Calculated properties

Task: estimate the DFT (PBEsol) result for a neutral V_Br center (site 1 of 3) in Li3Tl2Br5 (space group C2/m, No. 12) (30-atom supercell, referenced to the pure elements).
Answer: formation energy 3.58 eV

Q: What does DFT (PBEsol) give for a neutral Co_Pd center in Zr4CoPd (space group P4/mcc, No. 124) (24-atom supercell, referenced to the pure elements)?
A: The formation energy is 0.87 eV.

Q: What does r2SCAN meta-GGA give for a neutral In vacancy in ScCoCuIn (space group F-43m) (32-atom cell, from the pure elements) (remark: doubtful)?
A: The formation energy is 3.51 eV.

Q: What does r2SCAN+D3(BJ) give for a neutral V_W center (next to 6 Se) in Ta2W2SSe7 (space group P3m1, No. 156) (48-atom supercell, referenced to the pure elements)?
A: The formation energy is 4.95 eV.

Task: estimate the DFT (PBEsol) result for a neutral P-on-Al antisite (next to 1 As and 3 P) in GaAl3P3As (space group Amm2) (32-atom cell, from the pure elements).
Answer: formation energy 2.80 eV

Task: estimate the HSE06 hybrid DFT result for a neutral V_P center (site 8 of 8) in In3GaAl4P8 (space group P3m1, No. 156) (48-atom supercell, referenced to the pure elements) (remark: doubtful: it includes the strain energy of another functional's geometry).
Answer: formation energy 4.72 eV

Q: What does r2SCAN meta-GGA give for a neutral V_Pt center in La8RuIrPt2 (space group P2/m, No. 10) (24-atom supercell, referenced to the pure elements)?
A: The formation energy is 2.89 eV.

Q: What does r2SCAN+D3(BJ) give for a neutral Y_i center in Y2ZnAl (space group Amm2, No. 38) (24-atom supercell, referenced to the pure elements)?
A: The formation energy is 2.19 eV.